DFT results

[hybrid DFT (HSE06)] β-silicon nitride, complex formed by oxygen substituting for nitrogen and boron substituting for silicon, charge -1, spin 1/2, on the N site with 3 Si at a mean 1.74 Å, about C1 symmetry, nucleus: N with 1 B at 1.54 Å and 2 Si at 1.70 to 1.71 Å, 1.54 Å from the atom with the most spin (remark: this charge is never the stable one): smallest-magnitude principal value of the ¹⁴N hyperfine tensor = 13.3 MHz, ¹⁴N principal hyperfine coupling constant (middle by magnitude) = 13.5 MHz, largest-magnitude principal component of the nitrogen-14 hyperfine interaction = 18.9 MHz, core spin-polarisation contribution to the ¹⁴N Fermi contact term = -0.32 MHz
[hybrid DFT (HSE06)] sinoite (disilicon dinitride oxide), zinc substituting for silicon, charge 0, spin 1, about C1 symmetry, nucleus: N with 2 Si at 1.66 to 1.67 Å and 1 Zn at 1.92 Å, 3.03 Å from the atom with the most spin: smallest-magnitude principal value of the ¹⁴N hyperfine tensor = 4.93 MHz, ¹⁴N principal hyperfine coupling constant (middle by magnitude) = 5.05 MHz, largest-magnitude principal component of the nitrogen-14 hyperfine interaction = 9.93 MHz, core spin-polarisation contribution to the ¹⁴N Fermi contact term = -1.50 MHz
[hybrid DFT (HSE06)] wurtzite GaN (space group P63mc), Li on Ga's site, charge -1, spin 1/2, about C3v symmetry, nucleus: N with 3 Ga at 1.88 to 1.90 Å and 1 Li at 1.96 Å, 3.44 Å from the atom with the most spin, mean of 3 alike: smallest-magnitude principal value of the ¹⁴N hyperfine tensor = 0.70 MHz, ¹⁴N principal hyperfine coupling constant (middle by magnitude) = 0.71 MHz, largest-magnitude principal component of the nitrogen-14 hyperfine interaction = 4.43 MHz, core spin-polarisation contribution to the ¹⁴N Fermi contact term = -1.14 MHz
[hybrid DFT (HSE06)] aluminum nitride, silicon substituting for nitrogen, charge +1, spin 1, about Cs symmetry, nucleus: N with 4 Al at 1.86 to 1.90 Å, 3.04 Å from the atom with the most spin, mean of 2 alike: smallest-magnitude principal value of the ¹⁴N hyperfine tensor = 5.84 MHz, ¹⁴N principal hyperfine coupling constant (middle by magnitude) = 5.90 MHz, largest-magnitude principal component of the nitrogen-14 hyperfine interaction = 12.6 MHz, core spin-polarisation contribution to the ¹⁴N Fermi contact term = -2.06 MHz
[hybrid DFT (HSE06)] cubic boron nitride, nitrogen–boron divacancy, charge +2, spin 1, about C3v symmetry, nucleus: N with 4 B at 1.56 to 1.58 Å, 2.47 Å from the atom with the most spin, mean of 3 alike: smallest-magnitude principal value of the ¹⁴N hyperfine tensor = 1.72 MHz, ¹⁴N principal hyperfine coupling constant (middle by magnitude) = 1.74 MHz, largest-magnitude principal component of the nitrogen-14 hyperfine interaction = 4.88 MHz, core spin-polarisation contribution to the ¹⁴N Fermi contact term = -0.93 MHz
[hybrid DFT (HSE06)] 4H-silicon carbide, complex formed by the nitrogen interstitial and arsenic substituting for silicon, 4H polytype, charge +1, spin 1/2, on the quasi-cubic site of Si, about C1 symmetry, nucleus: N with 1 C at 1.35 Å and 2 Si at 1.70 to 1.72 Å, part of the defect, 1.35 Å from the atom with the most spin: smallest-magnitude principal value of the ¹⁴N hyperfine tensor = -7.11 MHz, ¹⁴N principal hyperfine coupling constant (middle by magnitude) = -7.44 MHz, largest-magnitude principal component of the nitrogen-14 hyperfine interaction = 7.87 MHz, core spin-polarisation contribution to the ¹⁴N Fermi contact term = -3.96 MHz